Task: estimate the DFT (PBEsol) result for CdH4O2BrCl [Cm] (on the lattice of MgH4O2BrCl) (remark: without LO-TO splitting).
Answer: top zone-centre optical mode 3377 cm-1

Q: What does SCAN give for intermetallic Sr<sub>2</sub>AuAl<sub>7</sub> [No. 115]?
A: The heat of formation is -0.42 eV per atom.

Task: estimate the DFT-LDA result for silver calcium bromide (AgCa<sub>2</sub>Br<sub>5</sub>) [No. 15] (remark: doubtful).
Answer: hole effective mass (harmonic mean over directions) 0.929 m0

Task: estimate the SCAN+rVV10 result for Th<sub>2</sub>NAsO [No. 156].
Answer: cell volume per atom 19.7 Å3/atom

Task: estimate the PET-OMat-S (machine-learned potential) result for Sr<sub>2</sub>Ni<sub>2</sub>Ru<sub>2</sub>Si<sub>3</sub>Ge [No. 5].
Answer: lowest ω<sub>opt</sub>(Γ) (< 0 if imaginary) 104.8 cm-1

Task: estimate the SCAN result for intermetallic Ni<sub>2</sub>PdIn [No. 123].
Answer: magnetic moment 0.22 μ_B/atom

Q: What does PBEsol+DMFT give for vanadium [No. 229]?
A: The largest paramagnetic-state d-shell local moment at long times is 0.327 μ_B, the maximum instantaneous local moment of a d shell is 1.928 μ_B and the quasiparticle mass enhancement is 1.350.

Q: What does HSE06 hybrid DFT give for ZrTi3N4O2 [Cm]?
A: The ω<sub>max</sub>(Γ) of the simulation cell is 722.8 cm-1.

Task: estimate the EAM (force field) result for intermetallic Ni<sub>2</sub>Al [No. 36] (remark: doubtful: it relaxed to a cell whose proportions differ from the given one's by over 8%).
Answer: lowest ω<sub>opt</sub>(Γ) (< 0 if imaginary) 51.94 cm-1

Task: estimate the GFN1-xTB (tight binding) result for intermetallic TiRh<sub>7</sub> [No. 225] (+3% (001) biaxial strain).
Answer: cell volume per atom 14.6 Å3/atom

Task: estimate the PET-MAD-S 1.6 (machine-learned potential) result for C3Si4Ge7 [R3m].
Answer: G<sub>H</sub> 62.03 GPa, aggregate Young's modulus Y (VRH) 154.3 GPa, single-crystal elastic constant C11 176.4 GPa, single-crystal elastic constant C12 47.06 GPa, single-crystal elastic constant C13 57.19 GPa and single-crystal elastic constant C33 239.7 GPa

Task: estimate the AM05 result for SnCSi<sub>3</sub> [No. 8] (remark: doubtful: it includes the strain energy of another functional's geometry).
Answer: mixing enthalpy with respect to Cm Sn<sub>2</sub>Si<sub>3</sub> and Cm C<sub>2</sub>Si<sub>3</sub> 20.45 meV per atom

Task: estimate the MS2 result for Ga2AlAsS3 [Cm].
Answer: hole effective mass (harmonic mean over directions) 0.548 m0

Q: What does DFT-LDA give for hexagonal niobium diboride?
A: The D(E) averaged from about 0.2 eV below to about 0.2 eV above E<sub>F</sub> is 0.324 states/eV per atom and the mean Fermi velocity ⟨v<sub>F</sub>⟩ is 8.486 10⁵ m/s.

Task: estimate the Stillinger-Weber (force field) result for Zn2CdSe3 [I212121].
Answer: mixing enthalpy with respect to P6222 ZnSe and P6222 CdSe 15.70 meV per atom

Q: What does MS-PBEl give for intermetallic MoIr<sub>2</sub>CuAl<sub>4</sub> [No. 99]?
A: The magnetic moment is 0.09 μ_B/atom.

Task: estimate the DFT (PBEsol) result for PbAg2BeTe4 [I-42m, no. 121].
Answer: cell volume per atom 30.1 Å3/atom

Q: What does GAM give for CSn<sub>3</sub> [No. 156]?
A: The D(E) averaged from about 0.4 eV below to about 0.4 eV above E<sub>F</sub> is 0.352 states/eV per atom.

As measured, ScAlO3 (GdFeO3-type perovskite, Pnma) has a bulk modulus of 218 GPa (isothermal, from high-pressure compression).
Q: What does PET-OMAD-S (machine-learned potential) give for scandium aluminate [No. 161]?
A: The bulk modulus B is 185 GPa.

Q: What does r2SCAN+rVV10 give for intermetallic TiVNi<sub>6</sub> [No. 65]?
A: The cell volume per atom is 11.0 Å3/atom.

Q: What does PET-OMat-S (machine-learned potential) give for intermetallic Ca<sub>2</sub>La<sub>4</sub>Pd<sub>5</sub>Pt [No. 139]?
A: The transverse sound velocity v<sub>t</sub> of the polycrystalline aggregate is 1.558 km s⁻¹ and the θ<sub>D</sub> from the mean sound velocity is 180.5 K.

Task: estimate the r2SCAN meta-GGA result for barium strontium gold antimonide (BaSrAuSb) [No. 216].
Answer: cell length a 8.087 Å, ρ 6.827 g/cm^3 and average nearest-neighbor distance ⟨d<sub>NN</sub>⟩ 3.502 Å

Q: What does TASK give for copper(I) nitrate [No. 167] (remark: doubtful)?
A: The electron effective mass m* is 7.14 m0.

Q: What does r2SCAN meta-GGA give for alpha′-gallium(III) sulfide [No. 9] (-1.5% [010] uniaxial strain)?
A: The lowest ω<sub>opt</sub>(Γ) (< 0 if imaginary) is 73.02 cm-1.

Q: What does DFT (PBEsol) give for intermetallic AlSn<sub>3</sub>Cu<sub>2</sub> [No. 42]?
A: The cell volume per atom is 18.8 Å3/atom.

Task: estimate the DFT (PBEsol) result for cesium magnesium hydride (Cs<sub>2</sub>MgH<sub>4</sub>) [No. 139].
Answer: lowest ω<sub>opt</sub>(Γ) (< 0 if imaginary) 62.76 cm-1

Task: estimate the PET-OMat-S+D3(BJ) (machine-learned potential) result for stannite copper cadmium tin selenide [No. 121].
Answer: heat of formation -0.31 eV per atom

Q: What does AM05 give for lithium yttrium nickel silicide (LiYNiSi) [No. 216] (keeping the LiYPdSi lattice)?
A: The lowest ω<sub>opt</sub>(Γ) (< 0 if imaginary) is 133.6 cm-1.

Q: What does r2SCAN meta-GGA give for BNbO<sub>4</sub> [No. 141]?
A: The G<sub>H</sub> is 158.5 GPa, the aggregate Young's modulus Y (VRH) is 399.9 GPa, the single-crystal elastic constant C11 is 543.4 GPa, the single-crystal elastic constant C12 is 38.91 GPa and the single-crystal elastic constant C13 is 193.0 GPa.

Q: What does PET-OMAD-S (machine-learned potential) give for Cd<sub>3</sub>HgS<sub>3</sub>Te [No. 160]?
A: The single-crystal elastic constant C44 is 13.00 GPa, the ν<sub>H</sub> is 0.368, the polycrystalline P-wave velocity is 3.540 km s⁻¹, the transverse sound velocity v<sub>t</sub> of the polycrystalline aggregate is 1.619 km s⁻¹ and the θ<sub>D</sub> from the mean sound velocity is 180.9 K.

Q: What does DD-RSH-CAM give for potassium azide [No. 166] (+6.75% [1-100]/[11-20] shear strain)?
A: The calculated band gap is 8.00 eV.

Task: estimate the optB88-vdW result for hafnium gallium nitride (Hf<sub>2</sub>GaN) [No. 160].
Answer: D(E) averaged from about 0.2 eV below to about 0.2 eV above E<sub>F</sub> 0.351 states/eV per atom and mean Fermi velocity ⟨v<sub>F</sub>⟩ 5.042 10⁵ m/s